DFT results

An In atom (bonded to 5 O; 2.86 Å from the defect) at an O vacancy holding two H (charge +2; as one H on metal and a hydroxyl; the missing O was bonded to 2 Ga and 1 Zn; nearest metals Ga at 1.8 Å, Zn at 1.9 Å, Ga at 2.4 Å, In at 2.8 Å and Zn at 3.6 Å) in amorphous InGaZnO4 (cooled at 270 K/ps) was studied in r²SCAN (remark: such values missed their lab check, which had only other elements; a learned potential made the glass; includes a lasting rearrangement of the glass), where its quadrupole coupling C_Q of ¹¹⁵In equals 219 MHz and its field-gradient asymmetry η equals 0.71. Within LDA, an anatase cell of 8 TiO2 units with 2 Sc and 1 W occupying Ti positions (lowest-energy arrangement identified, unstressed, Cm, a ≤ b in the ideal anatase setting) (remark: not checked against measurements) is found to have a lattice constant a of 3.789 Å, a lattice constant b of 3.798 Å, a lattice constant c of 9.704 Å, a volume per formula unit of 34.91 Å³ and a largest deviation of a cell angle from 90° of 0.2 degrees. Within HSE, Pca2₁ ZrO2 with In on 3.12% and Ta on 3.12% of the cation sites (zero stress, single Zr30InTaO64 SQS, single domain, axis 1 ∥ long axis, axis 3 ∥ P (fluorite reference)) (remark: not checked against measurements) is found to have a piezoelectric constant e33 of -1.46 C/m², a piezoelectric constant e31 of -2.27 C/m², a piezoelectric constant e32 of -1.82 C/m², a piezoelectric constant e15 of -0.35 C/m² and a piezoelectric constant e24 of 0.63 C/m². Cd-doped monoclinic ZrO2 (P21/c) with Cd on 9.38% of cation sites and charge-compensating vacancies on 4.69% of O sites (zero external stress, random alloy modelled by one Zr29Cd3O61 SQS) was studied in GGA-PBEsol (remark: not checked against measurements), where its mean optical permittivity equals 5.20. The reaction Al(CH3)2* + F* + Al(CH3)3(g) → Al(CH3)3* + AlF(CH3)2(g) at a top Al atom (originally bonded to 5 F) on α-AlF3(01-12) at its fivefold site (1.92 nm² cell) was studied in rev-vdW-DF2//r2SCAN+rVV10 (remark: not checked against measurements; a state may be metastable; includes a rearrangement of the surface), where its reaction energy of the ligand's uptake equals 0.69 eV. The reaction N-H* + HfCp(NMe2)3 → N-Hf(NMe2)3* + CpH (HfCp(NMe2)3 = (cyclopentadienyl)tris(dimethylamido)hafnium) on AlN(0001) with 3/4 ML NH2 and 1/4 ML NH3 on the top-layer Al atoms (10 Pa gas pressure, 1.00 nm² cell) was studied in transition-state theory on HSE06-D3(BJ)//r2SCAN+rVV10 (remark: r2SCAN+rVV10 missed its lab check on sticking probabilities; a lower path may exist; the polar slab has an unscreened field; with estimated vibrations), where its log10 of the rate constant of the reaction from the adsorbed state in s⁻¹ (250 °C) equals -20.6. SiH4/Si(100)-p(2×2), clean surface with buckled dimers (0.85 intact molecules per nm²) was studied in r2SCAN+rVV10 (remark: at best metastable, as a reacted form is lower in r2SCAN+rVV10), where its shortest bond from adsorbate H to surface Si equals 1.81 Å and its largest change in Si-H bond length on adsorption equals 0.082 Å. Within BEEF-vdW on rev-vdW-DF2 geometries, an ordered monolayer of the alcohol C18H38O (R-OH → RO* + H*, R = octadecyl, H* on a surface anion) on bare α-Al2O3(0001) (5.11 molecules per nm², 1 per cell) (remark: this kind of calculation missed its lab check; such changes were mostly too negative) is found to have a change in work function on coating (the step in the vacuum level, with no band bending) of 1.05 eV. Within HSE06 on r2SCAN geometries, an O atom (bonded to 1 In and 2 Ga; to 1 In, 2 Ga and 1 Zn without the defect; 1.99 Å from the defect) at an O vacancy (charge +2; the missing O was bonded to 2 In, 1 Ga and 1 Zn; nearest metals In at 2.0 Å, Zn at 2.2 Å, Ga at 2.3 Å, In at 2.7 Å and Zn at 3.3 Å) in amorphous 1:3:6 indium-gallium-zinc oxide (remark: such values missed their lab check; a learned potential made the glass; includes a lasting rearrangement of the glass) is found to have a quadrupole coupling C_Q of ¹⁷O of 5.54 MHz. The reaction Mo(PhEt)2 → C16H19Mo* + H* (by C-H scission; Mo(PhEt)2 = bis(ethylbenzene)molybdenum) at a full inhibitor layer of pyridine (bound by pyridine → C5H4N* + ½ H2; 4.6 per nm²) on bare molybdenum(110) (lateral cell area: 1.54 nm²) was studied in optB88-vdW//r2SCAN+rVV10 (remark: not checked against measurements), where its activation barrier (from the adsorbed state) equals 2.11 eV. Within r2SCAN+rVV10 with PBEsol's Born charges and ε∞, lanthanum-doped TiO2 anatase (4 La in place of titanium and 2 vacant oxygen sites in 8 formula units) (lowest-energy arrangement identified, zero stress, space group P21/c, ideal anatase setting with a ≤ b, monodomain, clamped (constant-strain) response at 0 K) (remark: this method missed its lab check; the anatase cell is probably only metastable; the anatase cell is partly reconstructed) is found to have a permittivity between fields of ±1 MV/cm (along b) of 15.3, a polarization induced by 1 MV/cm (along b) of 1.26 μC/cm² and an energy density stored at 1 MV/cm (along b) of 0.63 J/cm³. Within B2GP-PLYP-D3(BJ)//ωB97X-D3(BJ), the gas-phase electron-impact dissociative ionization HfCl3(NSi2H6) + e⁻ → HfCl2(NSi2H6)⁺ (rearranged) + Cl + 2e⁻ (remark: not checked against measurements) is found to have a thermochemical threshold energy at 0 K of 11.54 eV. Within r2SCAN+rVV10, WCl5 on NH2/NH-covered amorphous Si3N4 (4.3 and 4.3 per nm², respectively) (0.86 intact molecules per nm²) (remark: one small patch, and a learned potential made the glass; the surface is metastable, as it has a lower form; a bond of the surface opens) is found to have a shortest bond from adsorbate W to surface N of 1.96 Å, a shortest hydrogen bond (N-H···Cl, from the surface's H to the acceptor) of 2.11 Å and a largest change in W-Cl bond length on adsorption of 0.192 Å. Within r2SCAN+rVV10, a free-standing Hf0.5Zr0.5O2 slab (parent phase: polar orthorhombic Pca21, orientation: (101), cation layers: 4) (clean slab, c as the polar axis, Hf layers alternating with Zr layers) (remark: this method missed its lab check) is found to have a change from the bulk in the spacing between cation layers 1 and 2 (counted from the polarization's positive face) of -27.2 %, a change from the bulk in the spacing between cation layers 2 and 3 (counted from the polarization's positive face) of 17.1 % and a change from the bulk in the spacing between cation layers 3 and 4 (counted from the polarization's positive face) of -16.1 %. the gas-phase dissociative ionization e⁻ + TaO(OMe)3 → TaO(OMe)2⁺ + OCH3 + 2 e⁻ was studied in r2SCAN-D4//ωB97X-D3(BJ) (remark: not checked against measurements), where its thermochemical threshold energy at 0 K equals 11.99 eV. Within rev-vdW-DF2, the reaction Co(cyclo[C(CHCH3)CHCHCHCH])(EtCp)* → Co(EtCp)* + cyclo[C(CHCH3)CHCHCHCH]* on Si-terminated CoSi2(111) (remark: the saddle is mainly another motion than the bond's breaking) is found to have a Co-C distance in the transition state (breaking bond) of 2.02 Å, a magnitude of the transition state's imaginary frequency (rigid slab) of 53 cm-1, a net Bader charge on the adsorbate in the transition state of -0.66 e and a zero-point correction to the forward barrier of -0.14 eV.